First-principles data

[r2SCAN+rVV10] cubic Cu(100)/cubic Y2Ti2O7(100) interface: shortest distance across = 1.94 Å, interface dipole = 0.678 eV
[r2SCAN+rVV10] Fm-3m Pt(111) on P-3m1 SrZn2P2(0001): shortest distance across = 2.38 Å, interface dipole = 1.50 eV
[r2SCAN+rVV10] cubic Cu(111)/orthorhombic Ag3PS4(100) interface, fit 2: shortest distance across = 2.26 Å, interface dipole = -0.0945 eV
[r2SCAN+rVV10] Fm-3m Pb(100) on I41md TaAs(001): shortest distance across = 3.16 Å, contact potential = -0.459 eV
[r2SCAN+rVV10] hexagonal YSi2(10-11)/tetragonal MgAs4(100) interface: shortest distance across = 2.33 Å, interface dipole = -0.330 eV
[r2SCAN+rVV10] P63/mmc BaAgSb(0001) on Fd-3m Si(111), fit 2: shortest distance across = 3.24 Å
[r2SCAN+rVV10] cubic Pt(100)/tetragonal Bi2OS2(001) interface: shortest distance across = 2.31 Å, interface dipole = 1.37 eV
[r2SCAN+rVV10] rhombohedral NaNO3(10-14)/trigonal SiO2(10-10) interface, fit 2: shortest distance across = 1.72 Å
[r2SCAN+rVV10] cubic Au(111)/monoclinic ScTaO4(110) interface, fit 2: shortest distance across = 2.39 Å, interface dipole = 0.398 eV
[r2SCAN+rVV10] cubic Au(111)/cubic Th3P4(110) interface, fit 2: shortest distance across = 2.36 Å, interface dipole = 1.08 eV
[r2SCAN+rVV10] cubic Al(100)/cubic AlP(100) interface, fit 2: shortest distance across = 2.50 Å, interface dipole = -0.383 eV
[r2SCAN+rVV10] hexagonal Zr(0001)/tetragonal CuAlSe2(101) interface: shortest distance across = 2.65 Å, interface dipole = 0.277 eV